{"formula": "orthorhombic CuSrO2", "case": "phosphorus substitutional on oxygen (3-fold site), dopant: P, 12.5%", "xc": "PBE", "lattice constant a [Å]": 3.716, "lattice constant b [Å]": 16.66, "lattice constant c [Å]": 3.993, "mean distance from the doped site to its 3 nearest neighbours [Å]": 2.209, "change in volume per atom [%]": 3.344}
{"formula": "hexagonal cupric sulfide", "xc": "r2SCAN", "lattice constant a [Å]": 3.771, "lattice constant c [Å]": 16.33, "observed": "a = 3.792, c = 16.34 Å (covellite)"}
{"formula": "SnHf2Se6", "sg": "P-3m1, trigonal", "case": "nitrogen substitutional on selenium (site 1 of 3), 1/24 substitution", "xc": "PBE+D3(BJ)", "lattice constant a [Å]": 3.741, "lattice constant c [Å]": 18.08, "mean distance from the doped site to its 3 nearest neighbours [Å]": 2.067, "change in volume per atom [%]": -2.106}
{"formula": "InAlSbAs", "sg": "P3m1", "xc": "PBEsol", "lattice constant a [Å]": 4.318, "lattice constant c [Å]": 7.083, "density [g/cm³]": 4.915, "mean distance to the nearest neighbour [Å]": 2.558, "mean distance from Sb to its 4 nearest neighbours [Å]": 2.695}